Computed values

magnesium cadmium zinc telluride Mg$_{2}$CdZnTe$_{4}$ (space group Cm, #8) | r2SCAN+rVV10 | calculated band gap: 1.84 eV
LiNbO3-type zinc metatitanate (space group R3c, #161) | HSEsol | calculated band gap: 4.61 eV [experiment: ZnTiO3 (R-3): band gap = 3.06 eV]
indium pyrosilicate (space group Pnma, #62) | r2SCANh | calculated band gap: 3.98 eV
InSbS (space group Pbam, #55) | HSE06 hybrid DFT | calculated band gap: 1.30 eV
silver mercury gallium telluride AgHgGaTe$_{3}$ (space group Cm, #8) | HSE06 hybrid DFT | calculated band gap: 0.34 eV
zinc hafnium titanium nitride Zn$_{2}$HfTiN$_{4}$ (space group Pm, #6) | DD-RSH-CAM with spin-orbit coupling | calculated band gap: 2.86 eV
NaMgCdAlTe4 (space group I-4) | HSE06 hybrid DFT | calculated band gap: 2.50 eV
Cu$_{7}$Zn$_{2}$Al intermetallic (space group Cmmm, #65) | r2SCAN meta-GGA | calculated band gap: 0.00 eV
α-Y2Si2O7 (space group P-1) | HSE06 hybrid DFT | calculated band gap: 6.54 eV
magnesium sulfide Mg$_{12}$S$_{23}$ (space group P3, #143) | HSE06 hybrid DFT | calculated band gap: 3.55 eV
Al$_{4}$Zn$_{3}$BeSb$_{4}$Te$_{4}$ (space group Pm, #6) | HSE06 hybrid DFT | calculated band gap: 1.80 eV
L11 CoPt (space group R-3m) | r2SCAN meta-GGA | calculated band gap: 0.00 eV [experiment: CoPt (phase not stated): band gap = 0 eV (metallic, no gap)]
Ag2IBr (space group I-42d) | DD-r2SCANH with spin-orbit coupling | calculated band gap: 3.02 eV
Na$_{2}$ZnPbSn$_{4}$ intermetallic (space group P1, #1) | HSE06 hybrid DFT | calculated band gap: 0.00 eV
lanthanum platinum antimonide LaPtSb (space group F$\bar{4}$3m, #216) | r2SCANh | calculated band gap: 0.81 eV
BaB$_{2}$C$_{2}$ (space group I4/mcm, #140) | r2SCAN meta-GGA | calculated band gap: 0.13 eV
copper palladium oxide CuPd$_{3}$O$_{4}$ (space group Cmmm, #65) | HSE06 hybrid DFT | calculated band gap: 1.24 eV
gadolinium scandium oxide Gd$_{3}$ScO$_{6}$ (space group Cmc2$_{1}$, #36) | HSE06 hybrid DFT | calculated band gap: 5.23 eV
scandium oxysulphide (space group P6$_{3}$/mmc, #194) | r2SCAN meta-GGA | calculated band gap: 2.36 eV
ScCu$_{2}$KB$_{2}$S$_{6}$ (space group P$\bar{3}$, #147) | HSE06 hybrid DFT | calculated band gap: 2.76 eV
α-aluminium trifluoride | an optimally tuned hybrid | calculated band gap: 14.54 eV [experiment: band gap = 11.0 eV (approximate value)]
trifluoramine (space group P$\bar{3}$, #147) | HSE06 hybrid DFT | calculated band gap: 8.82 eV
MgHfSb2O8 (space group Cmmm) | DD-r2SCANH with spin-orbit coupling | calculated band gap: 4.78 eV
CuSiB$_{6}$ (space group Cmce, #64) | HSE06 hybrid DFT | calculated band gap: 1.53 eV
strontium difluoride (space group P6$_{3}$/mmc, #194) | HSE06+D3 | calculated band gap: 6.87 eV
ZnMg$_{2}$Li$_{6}$Si$_{3}$Te$_{12}$ (space group I$\bar{4}$, #82) | r2SCAN meta-GGA | calculated band gap: 2.08 eV
RuScNOF$_{6}$ (space group Cm, #8) | HSE06 hybrid DFT | calculated band gap: 4.12 eV
ordered BeSe$_{0.8}$S$_{0.2}$ (space group P3m1, #156) | HSE06 hybrid DFT | calculated band gap: 2.99 eV
W2AlSi3 (space group P4mm) | r2SCAN meta-GGA | calculated band gap: 0.00 eV
zinc-blende Sn$_{0.5}$Ge$_{0.5}$ | r2SCAN meta-GGA | calculated band gap: 0.00 eV
barium scandium nitride Ba$_{3}$ScN$_{3}$ (space group C2/m, #12) | HSE06 hybrid DFT | calculated band gap: 1.69 eV
W$_{5}$Si$_{3}$Te$_{3}$Se$_{7}$S$_{6}$ (space group Pm, #6) | HSE06 hybrid DFT | calculated band gap: 1.83 eV